Calculated properties

BaSn3S4 (P21/c), temperature: 300 by Boltzmann equation in r2SCAN+rVV10 => mean κ_lat at T = 300 K obtained by solving the phonon Boltzmann equation with r2SCAN force constants 0.58 W m-1 K-1, lattice thermal conductivity along the least conductive direction at 300 K (BTE, r2SCAN) 0.46 W m-1 K-1, ratio of largest to smallest principal lattice thermal conductivity at 300 K from the phonon Boltzmann equation at the r²SCAN level 1.61, r2SCAN BTE mode-averaged phonon linewidth normalized by frequency at 300 K 6.19 %, coherence fraction κ_C/(κ_P + κ_C) at 300 K from r2SCAN BTE calculations 37.52 %
barium cerium(IV) phosphate (C2/m) by DFT (r2SCAN) => total magnetic moment per atom 0.00 μB per atom
lanthanum magnesium manganese oxide (La₂MgMnO₆) (P2₁/c), (010) surface plane by r2SCAN+U => γ_surf 1.46 J m⁻²
barium tantalum niobium oxide (Ba₂TaNb₄O₉) (P4/mmm) by Eliashberg theory (on r2SCAN's linear response, with PBEsol's spin-orbit correction) => γ (r2SCAN, with SOC correction if any) 6.25 mJ/(mol K²), anisotropic Eliashberg T_c (r2SCAN, with any spin-orbit correction) 1.8 K, electron-phonon coupling strength from r²SCAN with any correction for spin-orbit interaction 0.22, r2SCAN-based isotropic Migdal–Eliashberg critical temperature corrected for spin-orbit interaction where applicable 0.0 K, twice the first moment of the Eliashberg function α²F(ω) 373 meV², ω_log (r2SCAN, with any SOC correction) 32.5 meV
CaV₂(AsO₄)₂F₂ (C2) by r2SCAN+U, at 300 K with vibrations => finite-temperature volume V at 300 K (r²SCAN+U, vibrations included) 13.17 Å3/atom
Bi2TiO5 (Cmc21), compare: mixture by DFT (LDA) => volume V calculated within the local density approximation (LDA) 14.48 Å3/atom, formation energy in the local density approximation -2.191 eV atom⁻¹
Ca-Rh-Zn compound Ca₂RhZn₆ (R-3m) by DFT (r2SCAN) => bulk modulus B 75 GPa
AgIn₂AsTe₂ (I-4m2), temperature: 300 by Boltzmann equation in the hybrid HSE06 => average lattice thermal conductivity at 300 K from the Boltzmann transport equation (HSE06) 2.67 W m-1 K-1, lowest principal lattice thermal conductivity (LTC) at 300 K from an HSE06 phonon BTE calculation 1.69 W m-1 K-1, anisotropy factor κ_lat(max)/κ_lat(min) at T = 300 K from the BTE with the HSE06 hybrid functional 1.87, mean relative phonon linewidth at 300 K (BTE, HSE06) 2.85 %